Calculated properties

monoclinic BrPPbSn [P2/m, #10] by PET-OMAD-S (machine-learned potential) => ΔHf -0.36 eV/atom
B19 PtTi [Pmma, #51] by PBE (remark: doubtful: it includes the strain energy of another functional's geometry) => ΔHf -0.91 eV/atom